DFT results

Formula	Space group	System	Theory	Remark	Result
Be2TeSe	I-42d	N on Te's site	r2SCAN with HSE06 band edges	-	E(−/0) - E_VBM 0.10 eV; E_CBM - E(−/0) 2.86 eV
lanthanum copper oxyselenide	P4/nmm, #129	oxygen vacancy	HSE06 hybrid DFT	further charges may be stable	E(+/2+) - E_VBM 0.86 eV; E_CBM - E(+/2+) 1.86 eV; E(0/+) - E_VBM 1.85 eV; E_CBM - E(0/+) 0.87 eV
BaSr4Au2O8	I4/mmm	Sr vacancy	HSE06 hybrid DFT	-	E(2−/−) - E_VBM 0.68 eV; E_CBM - E(2−/−) 2.33 eV
high-temperature clinoenstatite (MgSiO3)	C2/c	Si on Mg's site, site 4e at 0 0.1 0.25	HSE06 hybrid DFT	further charges may be stable	E(0/2+) - E_VBM 4.53 eV; E_CBM - E(0/2+) 2.06 eV
pyrite-type stannic oxide	Pa-3, #205	oxygen self-interstitial	HSE06 hybrid DFT	-	E(+/2+) - E_VBM 0.67 eV; E_CBM - E(+/2+) 1.90 eV; E(0/+) - E_VBM 1.13 eV; E_CBM - E(0/+) 1.43 eV
monoclinic ZrO2	P21/c	Cl on O's site next to N on O's site	HSE06 hybrid DFT	-	E(−/0) - E_VBM 4.95 eV; E_CBM - E(−/0) 0.26 eV
PtP2O6	Pmna, #53	fluorine replacing oxygen, on the 8i (0.11, 0.26, 0.83) site	DD-RSH-CAM	further charges may be stable	E(−/+) - E_VBM 3.35 eV; E_CBM - E(−/+) 3.80 eV
ordered Hg0.25Cd0.75Te	P-43m, #215	lanthanum replacing mercury	HSE06 hybrid DFT	-	E(0/+) - E_VBM 1.12 eV; E_CBM - E(0/+) 0.00 eV
sodium thioarsenite	P2_13, #198	sulfur vacancy	HSE06 hybrid DFT	-	E(+/2+) - E_VBM 0.44 eV; E_CBM - E(+/2+) 2.99 eV; E(0/+) - E_VBM 1.77 eV; E_CBM - E(0/+) 1.66 eV
β-niobium oxynitride	-	nitrogen self-interstitial	r2SCAN with HSE06 band edges	further charges may be stable	E(+/3+) - E_VBM 0.80 eV; E_CBM - E(+/3+) 1.96 eV; E(−/+) - E_VBM 1.71 eV; E_CBM - E(−/+) 1.05 eV
Sr2GaSbO6	I4/m, #87	silicon replacing gallium	r2SCAN with HSE06 band edges	-	E(0/+) - E_VBM 3.22 eV; E_CBM - E(0/+) 0.01 eV
zinc blende gallium(III) arsenide	F-43m, #216	defect pair of boron replacing gallium and the arsenic vacancy	r2SCAN meta-GGA	the host may rearrange around B_Ga–v_As(-1); B_Ga–v_As can rearrange into a lower defect	E(−/+) - E_VBM 0.72 eV
Hf3SiO8	I-42m, #121	interstitial hydrogen	HSE06 hybrid DFT	-	E(−/+) - E_VBM 4.25 eV; E_CBM - E(−/+) 2.07 eV
copper barium tin sulfide	P3_121, #152	barium-on-copper antisite	r2SCAN with HSE06 band edges	-	E(−/+) - E_VBM 1.25 eV; E_CBM - E(−/+) 0.36 eV
wurtzite aluminum nitride	P6_3mc, #186	defect pair of boron replacing aluminum and silicon replacing aluminum	PBE0	-	E(+/2+) - E_VBM 0.53 eV; E(0/+) - E_VBM 5.34 eV; E(−/0) - E_VBM 5.53 eV
GST124	R3m, #160	gallium replacing germanium	r2SCAN+rVV10 with HSE06 band edges	-	E(−/0) - E_VBM 0.00 eV; E_CBM - E(−/0) 0.40 eV